With DFT (r2SCAN), we obtain for ordered In1.5Ga4.5Sn (Immm) a volume-normalised absorption cross-section of a small spherical particle in water over 400–700 nm of 4.4 μm²/μm³ and a volume-normalised absorption cross-section of a small spherical particle in water over 700–1350 nm of 1.2 μm²/μm³.

With DFT (r2SCAN), we obtain for H6PtPu (R-3m) a real relative permittivity (n² − k²) at 633 nm of 2.1 and an imaginary part of the relative permittivity at 633 nm of 2.7.